Calculations on cubic DyH2 (110)/hexagonal GaN (11-20), fit 3 with r²SCAN+rVV10 yield a minimum atom–atom distance between film and substrate of 1.71 Å and an interface dipole barrier of -2.38 eV.